DFT results

Bh CoPt, (11-20) surface, 5.4 Å thin film | PBEsol | surface energy 2.43 J/m²